Calculations on the gallium scandium indium oxide GaScIn$_{2}$O$_{6}$ (#146) with LDA (remark: doubtful: it includes the strain energy of another functional's geometry) yield an energy of mixing from GaIn3O6 and GaSc3O6 in the R3 structure of 9.889 meV/atom.